Crystal; Space group; Case; Functional; Remark; Result
ZrTi2WN2; Amm2; (010) surface, 3.5 Å film; DFT-r2SCAN; -; density of states within about 0.2 eV of the Fermi level 0.902 states/eV per atom
BaRhPt2Ga4; #166; Pd substitutional on Rh, on 1 of 4 sublattice sites; AM05; doubtful: it includes the strain energy of another functional's geometry; substitution energy 0.05 eV
(100) Ba2Bi2S5 surface; #12; 11.8 Å thick layer; r2SCAN+SOC; -; electron affinity 2.93 eV
(101) Mn2Co4Ga2C surface; #139; 8.4 Å thick layer; DFT-HSE06; -; "density of states within about 0.2 eV of the Fermi level 0.174 states/eV per atom; spin polarisation near the Fermi level 88.32 %; largest spin moment on one atom 3.486 μB"
Rh4Pt; #87; -; DFT-HSE06; doubtful: it includes the strain energy of another functional's geometry; formation energy -0.01 eV per atom
CaFeIrP2; I-4m2; (100) surface, 7.8 Å film; DFT-r2SCAN; -; density of states within about 0.2 eV of the Fermi level 0.606 states/eV per atom
V4W3Mn; P4/mmm; (110) surface, 10.6 Å film; DFT-HSE06; -; calculated band gap 0.00 eV
(100) CrB-type niobium monoboride surface; -; 8.2 Å thick layer; DFT-PBEsol; -; density of states within about 0.2 eV of the Fermi level 0.588 states/eV per atom